DFT results

## dissociation of adsorbed HCOOH into adsorbed HCOO and H on Mo(110) with 2.3 preadsorbed Cp ligands per nm², 1.75 nm² cell
harmonic transition-state theory on rev-vdW-DF2 results
remark: this method missed its lab check on clean surfaces' barriers; any barrier to entering the layer is left out
log₁₀ of the reaction probability per gas-surface collision at 300 °C, without blocking by the layer: 0.0

## the reaction Ru(C6H6)(chd)* → Ru(cyclo[CH2CHCHCHCHCH])(C6H6)* + H* on Ru(0001) precovered with 5.0 O per nm², 1.59 nm² cell, chd: 1,3-cyclohexadiene
harmonic transition-state theory on RPBE//rev-vdW-DF2 results
remark: any barrier to entering the layer is left out; may be too fast, as any rise to the separated fragments isn't counted
log₁₀ of the reaction probability per gas-surface collision at 300 °C, without blocking by the layer: -18.1